r2SCAN meta-GGA gives CaHgZn2O4 [No. 121] a density of 6.30 g/cm3, a formation energy with respect to competing phases of 170 meV atom⁻¹ and an E_coh of 3.70 eV/atom.
r2SCAN meta-GGA predicts that LuZnGaO4 [No. 160] has a density of 7.42 g/cm3, a formation energy with respect to competing phases of 40 meV atom⁻¹ and an E_coh of 5.44 eV/atom.
r2SCAN meta-GGA gives Ag2BeSiTe4 [I-4] a density of 5.64 g/cm3, a formation energy with respect to competing phases of -1 meV atom⁻¹ and an E_coh of 3.11 eV/atom.
r2SCAN meta-GGA gives BaAu2Cd3 [No. 191] a density of 9.74 g/cm3, an E_coh of 2.46 eV/atom and a D(E_F) of 0.444 per eV per atom.
Experiment gives SrSe (Fm-3m) a density of 4.544 g/cm³ and a cohesive energy of 776 kJ/mol (heats of formation). r2SCAN+rVV10 gives rock-salt strontium selenide a density of 4.55 g/cm3, a formation energy with respect to competing phases of -511 meV atom⁻¹ and an E_coh of 4.71 eV/atom.
r2SCAN meta-GGA predicts that ZrNbTc [I4mm] has a density of 8.71 g/cm3, a formation energy with respect to competing phases of 9 meV atom⁻¹ and a D(E_F) of 0.71 per eV per atom.
r2SCAN meta-GGA predicts that La2PtZn [No. 59] (spin polarisation off) has a density of 8.78 g/cm3, an E_coh of 4.51 eV/atom and a D(E_F) of 0.624 per eV per atom.
r2SCAN+rVV10 predicts that SrGa4Se7 [No. 7] has a density of 4.85 g/cm3, a formation energy with respect to competing phases of 30 meV atom⁻¹ and an E_coh of 3.71 eV/atom.